Simulation summary

* CoAlGe (Imma): r2SCAN meta-GGA volume per atom 14.5 A^3/atom
* SnAu2H8 (P-1), -1.6% uniaxial strain along [100]: DFT-LDA (remark: doubtful: the average over energy may be far from the value at the Fermi level itself, and can even change the other way) D(E) averaged from about 0.4 eV below to about 0.4 eV above EF 0.053 states/eV per atom
* In8Co (P-62m): PET-OMat-S (machine-learned potential) enthalpy of formation 0.06 eV per atom
* Rb2KAg3Sb2 (R-3m), +2% biaxial strain in the (10-10) plane: r2SCAN meta-GGA (remark: doubtful) harmonic average of the effective mass of holes over crystal directions 0.725 m_e